Crystal & Symmetry & System & Theory & Remark & Result \\
\hline
cubic Sn3SiGe4 & P-43m & - & GGA-PBEsol & - & density of states within about 0.4 eV of the Fermi level 0.053 states/eV per atom; energy of mixing from SiGe and SnGe in the F-43m structure 27.50 meV/atom \\
trigonal Al2W3Ti3C4 & P-3m1 & - & PW91 & - & density of states within about 0.4 eV of the Fermi level 0.359 states/eV per atom \\
trigonal GaInAsSb & P3m1 & - & GGA-PBE & - & density of states within about 0.4 eV of the Fermi level 0.080 states/eV per atom \\
monoclinic Nb3Ta3C4N2 & C2 & - & BLYP & - & density of states within about 0.4 eV of the Fermi level 0.433 states/eV per atom \\
monoclinic GaInSb2 & Cm & point defect Te_Sb (next to 1 Ga and 3 In), +2% biaxial strain in the (11-20) plane (cubic {110}), 1 in 18 substituted & PBE+D4 & - & density of states within about 0.4 eV of the Fermi level 0.111 states/eV per atom \\
monoclinic Ag2Co2SiGe3 & Pm & - & GGA-PBEsol & - & density of states within about 0.4 eV of the Fermi level 0.438 states/eV per atom \\
cubic Si4Ge3C & P-43m & - & GFN1-xTB (tight binding) & - & density of states within about 0.4 eV of the Fermi level 0.168 states/eV per atom \\
NiP & Pbca & (010) surface, 6.9 Å film & GGA-PBE & - & density of states within about 0.4 eV of the Fermi level 0.473 states/eV per atom \\
spinel CuRh2S4 & Fd-3m & - & GGA-PBE & doubtful: the average over energy may be far from the value at the Fermi level itself, and can even change the other way & density of states within about 0.4 eV of the Fermi level 0.500 states/eV per atom \\
monoclinic MoHfW2S4Se4 & Pm & - & optB86b-vdW & doubtful & density of states within about 0.4 eV of the Fermi level 0.320 states/eV per atom \\
orthorhombic Cu3Ni & Cmmm & - & GGA-PBEsol & - & density of states within about 0.4 eV of the Fermi level 0.549 states/eV per atom \\
orthorhombic Si7C & Amm2 & - & LAK & - & density of states within about 0.4 eV of the Fermi level 0.037 states/eV per atom \\